Computed values

Calculations on the reaction Ru(dmbd)(CO)3 → Ru(dmbd)(CO)2* + CO (Ru(dmbd)(CO)3 = tricarbonyl(2,3-dimethylbutadiene)ruthenium) on Cl-terminated monoclinic HfO2(-111) (2.3 terminal and 6.9 bridging Cl nm⁻²) (lateral cell area 1.31 nm², under 10 Pa of gas) with transition-state theory on rev-vdW-DF2//r2SCAN+rVV10 (remark: this method missed its lab check on sticking probabilities; includes the strain of a crowded layer) yield a log10 of the net rate per site in s⁻¹, ignoring competing reactions (150 °C) of -14.9, a log10 of the net rate per site in s⁻¹, ignoring competing reactions (250 °C) of -12.1, a log10 of the net rate per site in s⁻¹, ignoring competing reactions (350 °C) of -10.2 and a log10 of the net rate per site in s⁻¹, ignoring competing reactions (450 °C) of -8.7.